| crystal | symmetry | system | functional | remark | shortest Al-P bond (at the Al core) [Å] | longest Al-P bond (at the Al core) [Å] | Al-Al bond length (at the Al core) [Å] |
|---|---|---|---|---|---|---|---|
| AlP (aluminium phosphide) | F-43m | Lomer dislocation, Burgers vector 1/2⟨110⟩, line along ⟨110⟩, glide plane (001), core structure: 5/7 ring, dipole array with cores 19 Å apart | r²SCAN | not checked against measurements; the crystal between the cell's cores is strongly sheared | 2.28 | 2.61 | 2.54 |